DFT results

## SnPtSe4 (Imma)
r²SCAN results
formation enthalpy: -0.45 eV per atom

## Al2TaW (No. 65)
PET-OMAD-S (machine-learned potential) results
formation enthalpy: -0.05 eV per atom

## SnAg2STe2 (No. 156)
rev-vdW-DF2 results
formation enthalpy: -0.18 eV per atom

## Pb2Sn2S3Se (No. 8)
HSE06 results
formation enthalpy: -0.46 eV per atom

## SrYCd4 (I-4m2)
r²SCAN results
formation enthalpy: -0.23 eV per atom

## ZrTi2N3 (No. 139)
GGA-PBEsol results
formation enthalpy: -1.90 eV per atom

## HfSn4S4Se6 (No. 156)
SCAN results
remark: doubtful: it includes the strain energy of another functional's geometry
formation enthalpy: -0.63 eV per atom

## Cu2TeF6 (No. 162)
GGA-PBEsol results
formation enthalpy: -1.48 eV per atom

## Na3SbS4 (sodium thioantimonate) (No. 215)
optB88-vdW results
formation enthalpy: -0.82 eV per atom

## MgCuAgSiSe4 (No. 82)
LDA results
formation enthalpy: -0.47 eV per atom

## Al5P2As2Sb (No. 160)
PET-MAD-S 1.6 (machine-learned potential) results
formation enthalpy: -0.55 eV per atom

## GaB3As3Sb (P3m1)
optB88-vdW results
formation enthalpy: 0.19 eV per atom

## CdK2O2 (No. 139)
r²SCAN results
formation enthalpy: -1.25 eV per atom

## CaMgLaAg (P4mm)
r²SCAN+SOC results
formation enthalpy: -0.19 eV per atom

## InCd2KTe2Se2 (No. 42)
LDA results
remark: doubtful: it includes the strain energy of another functional's geometry
formation enthalpy: -0.52 eV per atom

## GaCuV2 (No. 47)
GGA-PBEsol results
formation enthalpy: -0.11 eV per atom

## Cs3AuI2 (I4/mmm)
r²SCAN results
formation enthalpy: -1.36 eV per atom

## AlGaAg2Sr (No. 44)
r²SCAN results
formation enthalpy: -0.30 eV per atom

## YSc4N5 (No. 87)
r²SCAN results
formation enthalpy: -2.13 eV per atom

## TiZrHfO6 (No. 156)
HSE06+D3(BJ) results
formation enthalpy: -3.17 eV per atom

## Cd3Sn2SSe4 (No. 160)
r²SCAN results
formation enthalpy: -0.56 eV per atom

## Na2KSbSe3S (No. 8)
r²SCAN results
formation enthalpy: -0.96 eV per atom

## Ga2Au3B (No. 25)
LDA results
remark: doubtful: it includes the strain energy of another functional's geometry
formation enthalpy: 0.18 eV per atom

## Hg2Mg2SSeTe2 (No. 35)
r²SCAN results
formation enthalpy: -0.73 eV per atom